First-principles data

MgIn2Se4 (space group I-42m), +0.8% biaxial strain in the (110) plane; PBEsol; lowest zone-centre optic mode frequency (negative when imaginary): 62.45 1/cm
NbOsAs (space group F-43m); GAM; lowest zone-centre optic mode frequency (negative when imaginary): 182.2 1/cm
SrMgAgSn2 (space group I-4m2); AM05; lowest zone-centre optic mode frequency (negative when imaginary): 41.32 1/cm
Ti₃Mo₂ (space group I4/mmm, tetragonal); PBEsol; lowest zone-centre optic mode frequency (negative when imaginary): 58.69 1/cm
LaCr₂Si₂C (space group P4/mmm, tetragonal), -1% uniaxial strain parallel to [001]; SevenNet-0 (machine-learned potential); lowest zone-centre optic mode frequency (negative when imaginary): 98.78 1/cm
1T-TaSe₂ (space group P3̄m1, trigonal); r2SCAN+D3(BJ); lowest zone-centre optic mode frequency (negative when imaginary): 154.5 1/cm
InAl₅Sb₆ (space group P3m1, trigonal); r2SCAN; lowest zone-centre optic mode frequency (negative when imaginary): 29.18 1/cm; isotropic average of the lattice thermal conductivity tensor at 300 K: 21.56 W/m·K; lattice contribution to the thermal conductivity normal to the c axis at 300 K: 26.41 W/m·K; κl,avg (300 K, no isotope scattering): 22.10 W/m·K
Zr₃VC₂N₂ (space group P6̄m2, hexagonal); PBEsol; lowest zone-centre optic mode frequency (negative when imaginary): 132.6 1/cm
CaN₂Cl₂ (space group C2/m, monoclinic), +2.4% isotropic strain within the (001) plane; MACE-MPA-0+D3(BJ) (machine-learned potential); lowest zone-centre optic mode frequency (negative when imaginary): 59.07 1/cm
MnPt₂Ga (space group P4/mmm, tetragonal); SevenNet-0 (machine-learned potential) (remark: not the ground state); lowest zone-centre optic mode frequency (negative when imaginary): 34.89 1/cm
FeSi₂ (space group P4/mmm, tetragonal), -1% uniaxial strain parallel to [001]; HSE06; lowest zone-centre optic mode frequency (negative when imaginary): 232.1 1/cm
NbV₃C₄ (space group Pm3̄m, cubic); PET-OMAD-S (machine-learned potential); lowest zone-centre optic mode frequency (negative when imaginary): 157.9 1/cm
BaCu2 (space group P6/mmm); PBEsol; lowest zone-centre optic mode frequency (negative when imaginary): 100.7 1/cm
Na₃In₃SeS₅ (space group P31m, trigonal), at a pressure of 0.5 GPa; HSE06; lowest zone-centre optic mode frequency (negative when imaginary): 81.45 1/cm
Ni₃In₂Sn (space group P6/mmm, hexagonal); PBEsol; lowest zone-centre optic mode frequency (negative when imaginary): 85.53 1/cm
4H-Ag, +2.4% uniaxial strain parallel to [112̄0]; r2SCAN; lowest zone-centre optic mode frequency (negative when imaginary): 48.30 1/cm
SrCoSi (space group P4/nmm, tetragonal); r2SCAN; lowest zone-centre optic mode frequency (negative when imaginary): 92.29 1/cm
Co₄Ti₃Ni (space group Im3̄m, cubic); PET-OMat-S (machine-learned potential); lowest zone-centre optic mode frequency (negative when imaginary): -72.09 1/cm
ordered HfS₀.₅Se₁.₅ (space group C2/m, monoclinic); r2SCAN+D3(BJ); lowest zone-centre optic mode frequency (negative when imaginary): 41.75 1/cm
YNi₂ (space group Fd3̄m, cubic), using the lattice of CmNi2; PBEsol; lowest zone-centre optic mode frequency (negative when imaginary): 134.7 1/cm
TaMo₇ (space group P4/mmm, tetragonal); r2SCAN; lowest zone-centre optic mode frequency (negative when imaginary): 135.6 1/cm
NbFe₄Au (space group F4̄3m, cubic), using the ZrFe₄Au cell parameters; r2SCAN; lowest zone-centre optic mode frequency (negative when imaginary): 109.8 1/cm
Ca₂In₃GaTe₈ (space group Pm, monoclinic), +1.2% isotropic strain within the (010) plane; PBEsol; lowest zone-centre optic mode frequency (negative when imaginary): 26.38 1/cm
Cs₂NaCaF₆ (space group Fm3̄m, cubic), at a pressure of 6 GPa; PBEsol; lowest zone-centre optic mode frequency (negative when imaginary): 42.58 1/cm